DFT results

With rVV10, we obtain for As₂F₂O₆Se (P-3, trigonal) a hole mass (harmonic mean over directions) of 3.266 m_e, a shear modulus (Hill average) of 18.43 GPa, a Young's modulus (Hill average) of 45.69 GPa, an elastic constant C11 of 73.37 GPa, an elastic constant C12 of 14.44 GPa and an elastic constant C13 of 16.67 GPa.